{"formula": "zinc-blende HgSe", "sg": "F-43m", "case": "-1.5% uniaxial strain along [111], other dimensions held", "xc": "MACE-MPA-0 (machine-learned potential)", "lowest q = 0 optical phonon frequency ν_opt (minus sign if imaginary) [cm^-1]": 107.4}
{"formula": "Pt2Cu2Al", "sg": "I4/mmm", "case": "cell parameters taken from Co2Cu2Al", "xc": "DFT-PBEsol", "lowest q = 0 optical phonon frequency ν_opt (minus sign if imaginary) [cm^-1]": 120.5}
{"formula": "Ag4Cd", "sg": "Immm", "xc": "DFT-r2SCAN", "lowest q = 0 optical phonon frequency ν_opt (minus sign if imaginary) [cm^-1]": 52.21}
{"formula": "LiS8", "sg": "P-1", "case": "at 3 GPa", "xc": "HSE06+D3(BJ)", "lowest q = 0 optical phonon frequency ν_opt (minus sign if imaginary) [cm^-1]": -92.70}
{"formula": "Ta3CrMo2", "sg": "P4/mmm", "case": "cell parameters taken from Ta3WMo2", "xc": "PET-OMat-S (machine-learned potential)", "lowest q = 0 optical phonon frequency ν_opt (minus sign if imaginary) [cm^-1]": 59.19}
{"formula": "Zn2BiSbO6", "sg": "R-3", "xc": "HISS", "lowest q = 0 optical phonon frequency ν_opt (minus sign if imaginary) [cm^-1]": -61.06}
{"formula": "As4Se3", "sg": "R-3m", "case": "pressure: 4.5 GPa", "xc": "rev-vdW-DF2", "lowest q = 0 optical phonon frequency ν_opt (minus sign if imaginary) [cm^-1]": 53.29}
{"formula": "Hf3TaP4", "sg": "P3m1", "xc": "DFT-r2SCAN", "lowest q = 0 optical phonon frequency ν_opt (minus sign if imaginary) [cm^-1]": 82.91}
{"formula": "MgAl2S4", "sg": "R-3m", "xc": "rVV10", "lowest q = 0 optical phonon frequency ν_opt (minus sign if imaginary) [cm^-1]": 58.53}
{"formula": "LuTaN2O", "sg": "Pmc21", "xc": "DFT-PBEsol", "lowest q = 0 optical phonon frequency ν_opt (minus sign if imaginary) [cm^-1]": 73.24, "average high-frequency dielectric constant": 8.783, "directionally averaged long-wavelength refractive index": 2.963}
{"formula": "Ca4BiTe2Br", "sg": "I4/mmm", "case": "pressure: 1.5 GPa", "xc": "PBEsol0", "lowest q = 0 optical phonon frequency ν_opt (minus sign if imaginary) [cm^-1]": 51.35}
{"formula": "Mg4CdZnSe6", "sg": "P2/m", "xc": "DFT-r2SCAN", "lowest q = 0 optical phonon frequency ν_opt (minus sign if imaginary) [cm^-1]": 45.13}
{"formula": "TiFe2Si", "sg": "Fm-3m", "xc": "BEEF-vdW", "lowest q = 0 optical phonon frequency ν_opt (minus sign if imaginary) [cm^-1]": 297.9}
{"formula": "ZrTiAg", "sg": "I4mm", "case": "-1% uniaxial strain along [100]", "xc": "DFT-PBEsol", "lowest q = 0 optical phonon frequency ν_opt (minus sign if imaginary) [cm^-1]": 124.3}
{"formula": "Y2TeS", "sg": "R-3m", "xc": "DFT-HSE06", "lowest q = 0 optical phonon frequency ν_opt (minus sign if imaginary) [cm^-1]": 120.1}
{"formula": "Co2GaGe", "sg": "Fm-3m", "case": "+4.5% biaxial strain in the (001) plane", "xc": "DFT (LDA)", "lowest q = 0 optical phonon frequency ν_opt (minus sign if imaginary) [cm^-1]": 113.1}
{"formula": "GeTe", "sg": "Cmcm", "xc": "r2SCAN+D3(BJ)", "lowest q = 0 optical phonon frequency ν_opt (minus sign if imaginary) [cm^-1]": 21.28}
{"formula": "RuNiZnGa", "sg": "F-43m", "xc": "vdW-DF2", "lowest q = 0 optical phonon frequency ν_opt (minus sign if imaginary) [cm^-1]": 148.6}
{"formula": "ScIn3Se6", "sg": "R3m", "xc": "PET-OMat-S+D3(BJ) (machine-learned potential)", "lowest q = 0 optical phonon frequency ν_opt (minus sign if imaginary) [cm^-1]": -59.68}
{"formula": "NaSrSb", "sg": "F-43m", "xc": "DFT-PBEsol", "remark": "doubtful", "lowest q = 0 optical phonon frequency ν_opt (minus sign if imaginary) [cm^-1]": 126.6}
{"formula": "InAl3N3P", "sg": "Pm", "xc": "DFT-PBEsol", "lowest q = 0 optical phonon frequency ν_opt (minus sign if imaginary) [cm^-1]": 102.8}
{"formula": "LaNi2P2", "sg": "I4/mmm", "case": "cell parameters taken from ZrNi2P2", "xc": "DFT-r2SCAN", "lowest q = 0 optical phonon frequency ν_opt (minus sign if imaginary) [cm^-1]": 179.7}
{"formula": "MgLaRu2Ge2", "sg": "P4mm", "xc": "PET-OMat-S (machine-learned potential)", "lowest q = 0 optical phonon frequency ν_opt (minus sign if imaginary) [cm^-1]": 92.14}
{"formula": "CoNiB2", "sg": "Pmn21", "xc": "DFT-PBEsol", "lowest q = 0 optical phonon frequency ν_opt (minus sign if imaginary) [cm^-1]": 191.1, "total EPC strength λ": 0.261, "mean free path l_e of conduction electrons at room temperature [nm]": 6.931}
{"formula": "Au2In2Sb", "sg": "P-3m1", "case": "under uniaxial strain of -3% in the [11-20] direction", "xc": "DFT-PBEsol", "lowest q = 0 optical phonon frequency ν_opt (minus sign if imaginary) [cm^-1]": 50.40}
{"formula": "LuAsO4", "sg": "P4/nbm", "xc": "MACE-MPA-0 (machine-learned potential)", "lowest q = 0 optical phonon frequency ν_opt (minus sign if imaginary) [cm^-1]": 99.08}
{"formula": "AgInSn2", "sg": "P4/mmm", "case": "sheared by +2.25% between the [100] and [001] axes", "xc": "DFT-HSE06", "lowest q = 0 optical phonon frequency ν_opt (minus sign if imaginary) [cm^-1]": 30.94}
{"formula": "Mg2LaTaO6", "sg": "P21/c", "xc": "DFT-r2SCAN", "lowest q = 0 optical phonon frequency ν_opt (minus sign if imaginary) [cm^-1]": -62.62, "average high-frequency dielectric constant": 4.123, "directionally averaged long-wavelength refractive index": 2.031}
{"formula": "LaAgMgAl4", "sg": "P4/mmm", "xc": "PET-OMAD-S (machine-learned potential)", "lowest q = 0 optical phonon frequency ν_opt (minus sign if imaginary) [cm^-1]": 81.65}
{"formula": "hexagonal close-packed Ir", "case": "+2.4% isotropic strain within the (11-20) plane", "xc": "PET-OMat-S (machine-learned potential)", "lowest q = 0 optical phonon frequency ν_opt (minus sign if imaginary) [cm^-1]": 90.87}
{"formula": "CsAg3Se2", "sg": "P-3m1", "xc": "DFT-r2SCAN", "lowest q = 0 optical phonon frequency ν_opt (minus sign if imaginary) [cm^-1]": 45.53, "κ_l,avg (300 K) [W/(m·K)]": 0.627, "phonon thermal conductivity perpendicular to the c-axis at room temperature [W/(m·K)]": 0.772, "lattice thermal conductivity κ_L along c at room temperature [W/(m·K)]": 0.336, "Tr(κ_L)/3 at room temperature with zero isotopic mass variance [W/(m·K)]": 0.628}
{"formula": "YSeF", "sg": "P4/nmm", "xc": "DFT-PBEsol", "lowest q = 0 optical phonon frequency ν_opt (minus sign if imaginary) [cm^-1]": 99.01}